Q: What does r²SCAN+rVV10 give for hexagonal Pt3Se2 (P-62m, No. 189)?
A: The net spin moment is 0.00 μB per atom.

Task: estimate the r2SCAN result for Sr2LaScO5 (P-421m).
Answer: net spin moment 0.00 μB per atom